With r2SCAN meta-GGA, we obtain for PtThGe [P6_3/mmc] a formation energy per atom of -1.19 eV per atom.
With r2SCAN meta-GGA, we obtain for Nb4Li2O11 [C2/c] a self-trapped hole level depth of 1.88 eV and a hole self-trapping energy of 0.63 eV.